DFT results

Task: estimate the DFT-PBE result for TiGd4O4Se4 (C2/m).
Answer: formation energy from the elements -2.62 eV atom⁻¹

Task: estimate the DFT-r2SCAN result for MnMoN2 (manganese molybdenum nitride) (Pca2_1).
Answer: formation energy from the elements -0.60 eV atom⁻¹

Q: What does DFT-HSE06 give for KBaP (potassium barium phosphide) (F-43m)?
A: The calculated min. direct gap is 2.00 eV.

Task: estimate the r²SCANh result for magnesium tin nitride (Pmn2_1).
Answer: magnetic moment 0.00 μB/atom

Q: What does DFT-PBE give for intermetallic Pd3Sn2 (Pnma)?
A: The formation energy from the elements is -0.51 eV atom⁻¹.

Q: What does DFT-PBE give for VCr2SbO8 (Imm2)?
A: The largest site-resolved magnetic moment is 2.19 μ_B, the μ_0M_s is 0.00 T and the energetic preference for ferromagnetism over the lowest-lying alternative ordering is -24 meV per magnetic atom.

Q: What does DFT-r2SCAN give for intermetallic TiTcAl6 (P4/mmm)?
A: The calculated E_gap is 0.00 eV.

Q: What does the learned potential PET-MAD, at its own relaxed structure and not DFT's give for BaThTa2O8 (barium thorium tantalum oxide) (Cm)?
A: The MLIP-relaxed volume is 14.11 A^3/atom, the formation energy from a machine learning potential at its own optimized geometries is -3.462 eV atom⁻¹ and the ML-potential decomposition energy (negative if stable, all structures relaxed with the same potential) is 48 meV per atom.

Q: What does DFT-r2SCAN give for Cr2CdSe3S (Imm2)?
A: The crystal density is 5.30 g/cm³, the energy above the convex hull of competing phases is 8 meV per atom and the atomisation energy per atom is 3.53 eV atom⁻¹.

Task: estimate the DFT-r2SCAN result for SrBiCuS3 (P4/nmm).
Answer: crystal density 5.49 g/cm³, energy above the convex hull of competing phases 77 meV per atom and atomisation energy per atom 3.80 eV atom⁻¹

Task: estimate the DFT-r2SCAN result for SiClF3 (R3m).
Answer: V/N 21.6 A^3/atom

Q: What does DFT-r2SCAN give for NiCoMn2Te4 (nickel cobalt manganese telluride) (P1) (remark: the magnetic order is undecided)?
A: The magnetic moment is 0.62 μB/atom.

Q: What does DFT-HSE06 give for LiBeN (lithium beryllium nitride) (I-4)?
A: The calculated E_gap is 3.99 eV.

Task: estimate the DFT-HSE06 result for β-cristobalite aluminum orthophosphate.
Answer: calculated min. direct gap 7.13 eV

Task: estimate the r²SCAN+rVV10 result for (C3H10N)(BF4) (P2_1/m).
Answer: crystal density 1.56 g/cm³, energy above the convex hull of competing phases 76 meV per atom and atomisation energy per atom 4.25 eV atom⁻¹

Q: What does DFT-r2SCAN give for ScCoIr2B2 (Cmmm)?
A: The shear modulus of elasticity is 141.4 GPa and the elastic modulus (E) is 360 GPa.